First-principles data

Crystal  System  Method  ¹¹B quadrupolar coupling constant C$_{Q}$ [MHz]  η$_{Q}$  Voronoi atomic spin population ρ [electrons]  N$_{s}$↑ − N$_{s}$↓ in the atom's PAW sphere [electrons]  p contribution to the site's PAW-sphere spin magnetisation [electrons]
hexagonal BN  Si atom occupying a B lattice site paired with a Mg atom occupying a B lattice site, at the measured lattice, charge +1, spin 1/2, about C1 symmetry, nucleus: B with 3 N at 1.44 to 1.45 Å, 1.44 Å from the atom with the most spin  HSE  3.65  0.26  0.006  -0.003  -0.003
4H-SiC  B atom occupying a C lattice site paired with an Al atom occupying a Si lattice site, 4H polytype, charge -1, spin 1/2, on the hexagonal site of Si and the quasi-cubic site of C, about Cs symmetry, nucleus: B with 3 Si at 1.91 Å and 1 Al at 2.12 Å, part of the defect and with the most spin  HSE  2.27  0.02  0.471  0.015  0.253